monoclinic AuSe2 (space group P21/m, no. 11) by r2SCAN => nearest-neighbour spacing d(Se–Se) 2.43 angstrom, minimum Au–Se interatomic distance 2.48 angstrom
Y3Rh9Zn3Si2 (space group P-62m) by r2SCAN => minimum Rh–Si interatomic distance 2.37 angstrom, minimum Rh–Zn interatomic distance 2.61 angstrom, minimum Y–Rh interatomic distance 2.77 angstrom
RbAgPu2Cl8 (space group P2/m) by r²SCAN+rVV10 => minimum Pu–Cl interatomic distance 2.66 angstrom, minimum Ag–Cl interatomic distance 2.67 angstrom, minimum Rb–Cl interatomic distance 3.11 angstrom
hexagonal Lu3NiGa5 (space group P-62m, no. 189) by r2SCAN => minimum Ni–Ga interatomic distance 2.60 angstrom, nearest-neighbour spacing d(Ga–Ga) 2.63 angstrom, minimum Lu–Ni interatomic distance 2.74 angstrom
Pt12AgSb3 (space group P4/mmm) by r2SCAN => minimum Pt–Sb interatomic distance 2.71 angstrom, nearest-neighbour spacing d(Pt–Pt) 2.81 angstrom, minimum Pt–Ag interatomic distance 2.83 angstrom
orthorhombic K4As3 (space group Cmcm, no. 63) by r²SCAN+rVV10 => nearest-neighbour spacing d(As–As) 2.41 angstrom, minimum K–As interatomic distance 3.37 angstrom
rhombohedral Co2Sn3 (space group R-3c, no. 167) by r2SCAN => minimum Co–Sn interatomic distance 2.53 angstrom
Ho8CoGa3 (space group P63mc) by r2SCAN => minimum Ho–Co interatomic distance 2.65 angstrom, minimum Ho–Ga interatomic distance 2.91 angstrom
orthorhombic Tl3Cd2Cl7 (space group Pbam, no. 55) by r²SCAN+rVV10 => minimum Cd–Cl interatomic distance 2.49 angstrom, minimum Tl–Cl interatomic distance 3.11 angstrom
monoclinic MgGeB2O6 (space group C2/c, no. 15) by r2SCAN => minimum B–O interatomic distance 1.44 angstrom, minimum Ge–O interatomic distance 1.79 angstrom, minimum Mg–O interatomic distance 1.98 angstrom
rhombohedral SrMg2Zn2Ge2 (space group R-3m, no. 166) by r2SCAN => minimum Mg–Zn interatomic distance 2.66 angstrom, minimum Zn–Ge interatomic distance 2.69 angstrom, minimum Sr–Ge interatomic distance 3.29 angstrom
orthorhombic CaNiSnO(PO4)2 (space group Pnma, no. 62) by r²SCAN+U => minimum P–O interatomic distance 1.52 angstrom, minimum Sn–O interatomic distance 1.94 angstrom, minimum Ni–O interatomic distance 2.05 angstrom, minimum Ca–O interatomic distance 2.30 angstrom